First-principles data

crystal  symmetry  case  method  result
VNb2TaN4  Pmm2, #25  +2% equibiaxial strain in (001)  DFT (r2SCAN)  longest V bond length in the first coordination shell 2.189 Å; εzz (z normal to the (001) plane) -1.051 %
CoV11  Immm, #71  uniaxial strain ∥ [001]: -1.2%  DFT (r2SCAN)  longest V bond length in the first coordination shell 2.616 Å; mean transverse strain ε_trans 0.501 %
V15Fe  Cmmm  -  DFT (r2SCAN)  longest V bond length in the first coordination shell 3.010 Å
Ag2VPO6  C2/m  +1% biaxial strain in the (100) plane  hybrid DFT (HSE06)  longest V bond length in the first coordination shell 1.675 Å; εzz (z normal to the (100) plane) -0.614 %
VTiO4  Pmc21, #26  -  DFT-PBEsol  longest V bond length in the first coordination shell 1.934 Å
V2NbSi  Ama2, #40  +0.5% equibiaxial strain in (100)  DFT (r2SCAN)  longest V bond length in the first coordination shell 2.996 Å; εzz (z normal to the (100) plane) -0.394 %
PdV4  Fmmm, #69  -  DFT (r2SCAN)  longest V bond length in the first coordination shell 3.100 Å
V2PtS6  C2/m, #12  at 1.5 GPa  r²SCAN+D3(BJ)  longest V bond length in the first coordination shell 2.467 Å; volumetric strain -3.104 %
Nb2VNi  Ama2  -1.6% uniaxial strain along [010]  DFT (r2SCAN)  longest V bond length in the first coordination shell 3.047 Å; mean transverse strain ε_trans 0.527 %
Ga3Co4V  Cmcm, #63  -  DFT-PBEsol  longest V bond length in the first coordination shell 2.479 Å
VSn2Se6  C2/m  +1% uniaxial strain along [010]  r²SCAN+D3(BJ)  longest V bond length in the first coordination shell 2.569 Å; mean transverse strain ε_trans -0.344 %
NbV3O10  P1  at 6 GPa  DFT (r2SCAN)  longest V bond length in the first coordination shell 2.064 Å; volumetric strain -6.476 %
VP4  C2/c  +1% biaxial strain in the (100) plane  DFT (r2SCAN)  longest V bond length in the first coordination shell 2.435 Å; εzz (z normal to the (100) plane) -0.465 %
Hf2VSeS5  Cm, #8  at 1 GPa  rVV10  longest V bond length in the first coordination shell 2.499 Å; volumetric strain -2.671 %